Simulation summary

Calculations on BaAs2O6 (space group P-31m) with r2SCAN yield a mean phonon frequency (Ba) of 99 cm-1, a mean phonon frequency (As) of 316 cm-1 and a mean phonon frequency (O) of 496 cm-1. With r2SCAN, we obtain for AuAgF6 (space group P312) a mean phonon frequency (Ag) of 121 cm-1, a mean phonon frequency (Au) of 183 cm-1 and a mean phonon frequency (F) of 282 cm-1. Calculations on ordered Mg0.75Cd0.25O (space group Pmmm) with r2SCAN yield a mean phonon frequency (Mg) of 308 cm-1, a mean phonon frequency (Cd) of 159 cm-1 and a mean phonon frequency (O) of 400 cm-1. Calculations on cubic perovskite CsHgF3 (space group Pm-3m) with r2SCAN yield a mean phonon frequency (Cs) of 59 cm-1, a mean phonon frequency (Hg) of 99 cm-1 and a mean phonon frequency (F) of 177 cm-1. Calculations on CoRb2F6 (space group Fm-3m) with r2SCAN+U yield a mean phonon frequency (Rb) of 81 cm-1, a mean phonon frequency (Co) of 384 cm-1 and a mean phonon frequency (F) of 305 cm-1. With r2SCAN, we obtain for RbHSeO4 (space group P2_12_12_1) a mean phonon frequency (Rb) of 75 cm-1, a mean phonon frequency (H) of 1566 cm-1, a mean phonon frequency (Se) of 317 cm-1 and a mean phonon frequency (O) of 429 cm-1. Calculations on BeBa2P2 (space group Ibam) with r2SCAN+rVV10 yield a mean phonon frequency (Ba) of 84 cm-1, a mean phonon frequency (Be) of 395 cm-1 and a mean phonon frequency (P) of 217 cm-1. Calculations on SC16 GaAs (space group Pa-3) with r2SCAN yield a mean phonon frequency (Ga) of 164 cm-1 and a mean phonon frequency (As) of 177 cm-1. Calculations on PbAuEr (space group F-43m) with r2SCAN yield a mean phonon frequency (Er) of 101 cm-1, a mean phonon frequency (Au) of 93 cm-1 and a mean phonon frequency (Pb) of 92 cm-1. With r2SCAN, we obtain for Pr2(C2O4)(HPO3)2·4H2O (space group P-1) a mean phonon frequency (Pr) of 144 cm-1, a mean phonon frequency (H) of 1629 cm-1, a mean phonon frequency (C) of 969 cm-1, a mean phonon frequency (P) of 582 cm-1 and a mean phonon frequency (O) of 447 cm-1. Calculations on Sr2GeO4 (space group P2_1/c) with r2SCAN yield a mean phonon frequency (Sr) of 137 cm-1, a mean phonon frequency (Ge) of 303 cm-1 and a mean phonon frequency (O) of 404 cm-1. With r2SCAN, we obtain for Ga2YLaO6 (space group Pmc2_1) a mean phonon frequency (La) of 142 cm-1, a mean phonon frequency (Y) of 175 cm-1, a mean phonon frequency (Ga) of 237 cm-1 and a mean phonon frequency (O) of 415 cm-1.